Simulation summary

wurtzite AlN with Y on 41.7% of the cation sites, stress-free, one quasi-random Al28Y20N48 cell, uniform polarization reversal through the layered hexagonal structure; DFT-PBEsol; c-axis spontaneous polarization, half the polarization change on switching: 97.1 μC/cm²
wurtzite Al0.75Sc0.25N with Zn on 8.33% of the cation sites and O on 8.33% of the anion sites, stress-free, one quasi-random Al32Sc12Zn4N44O4 cell, uniform polarization reversal through the layered hexagonal structure; DFT-r2SCAN; c-axis spontaneous polarization, half the polarization change on switching: 113.6 μC/cm²
B-substituted wurtzite AlN (16.7% of all cation sites) with neighboring c-plane cation layers filled one by one, stress-free, Al40B8N48 cell, uniform polarization reversal through the layered hexagonal structure; DFT-r2SCAN; c-axis spontaneous polarization, half the polarization change on switching: 144.9 μC/cm²
Zn/O co-substituted wurtzite Al0.75Sc0.25N (2.08% of cation sites Zn, 2.08% of anion sites O), stress-free, one quasi-random Al35Sc12ZnN47O cell, uniform polarization reversal through the layered hexagonal structure; DFT (LDA); c-axis spontaneous polarization, half the polarization change on switching: 117.2 μC/cm²
wurtzite AlN with Zn on 18.8% of the cation sites and compensating vacancies on 6.25% of the N sites, stress-free, one quasi-random Al39Zn9N45 cell, uniform polarization reversal through the layered hexagonal structure; DFT (LDA); c-axis spontaneous polarization, half the polarization change on switching: 118.2 μC/cm²
wurtzite AlN doped with 6.25% B on the cation sites, stress-free, one quasi-random Al45B3N48 cell, uniform polarization reversal through the layered hexagonal structure; DFT (LDA); c-axis spontaneous polarization, half the polarization change on switching: 139.3 μC/cm²
wurtzite ZnO, stress-free, uniform polarization reversal through the layered hexagonal structure; DFT-r2SCAN; c-axis spontaneous polarization, half the polarization change on switching: 84.9 μC/cm²
wurtzite GaN, (0001) film at -2% biaxial strain, uniform polarization reversal through the layered hexagonal structure; DFT-PBEsol; c-axis spontaneous polarization, half the polarization change on switching: 141.9 μC/cm²
wurtzite Ga0.75Sc0.25N doped with 2.08% B on the cation sites, stress-free, one quasi-random Ga35Sc12BN48 cell, uniform polarization reversal through the layered hexagonal structure; DFT-r2SCAN; c-axis spontaneous polarization, half the polarization change on switching: 121.2 μC/cm²
wurtzite Al0.67Sc0.33N doped with 12.5% B on the cation sites, stress-free, one quasi-random Al26Sc16B6N48 cell, uniform polarization reversal through the layered hexagonal structure; r2SCAN+rVV10; c-axis spontaneous polarization, half the polarization change on switching: 100.0 μC/cm²; average anion displacement during polarization switching, measured against the cations: 0.918 angstrom; average effective charge carried by an anion during switching: -3.02 e
wurtzite GaN doped with 41.7% Sc on the cation sites, (0001) film at +3% biaxial strain, one quasi-random Ga28Sc20N48 cell, uniform polarization reversal through the layered hexagonal structure; DFT (LDA); c-axis spontaneous polarization, half the polarization change on switching: 89.3 μC/cm²
wurtzite AlN with B on 4.17% of the cation sites, (0001) film at -2% biaxial strain, one quasi-random Al46B2N48 cell, uniform polarization reversal through the layered hexagonal structure; r2SCAN+rVV10; c-axis spontaneous polarization, half the polarization change on switching: 146.8 μC/cm²; average anion displacement during polarization switching, measured against the cations: 1.236 angstrom; average effective charge carried by an anion during switching: -2.92 e
wurtzite GaN doped with 25% Sc on the cation sites, stress-free, one quasi-random Ga36Sc12N48 cell, uniform polarization reversal through the layered hexagonal structure; DFT (LDA); c-axis spontaneous polarization, half the polarization change on switching: 123.7 μC/cm²
wurtzite AlN doped with 33.3% Sc on the cation sites, stress-free, one quasi-random Al32Sc16N48 cell, uniform polarization reversal through the layered hexagonal structure; DFT-PBEsol; c-axis spontaneous polarization, half the polarization change on switching: 108.4 μC/cm²
polar orthorhombic (Pca21) Hf0.5Zr0.5O2, (111) film at +2% biaxial strain, one quasi-random Hf16Zr16O64 cell, uniform polarization reversal with the polar and spacer layers swapping roles; r2SCAN+rVV10 (remark: not checked against measurements); c-axis spontaneous polarization, half the polarization change on switching: 48.4 μC/cm²; out-of-plane P_s: 27.6 μC/cm²
wurtzite GaN doped with 16.7% Gd on the cation sites, (0001) film at -3% biaxial strain, one quasi-random Ga40Gd8N48 cell, uniform polarization reversal through the layered hexagonal structure; r2SCAN+rVV10; c-axis spontaneous polarization, half the polarization change on switching: 134.7 μC/cm²; average anion displacement during polarization switching, measured against the cations: 1.391 angstrom; average effective charge carried by an anion during switching: -2.87 e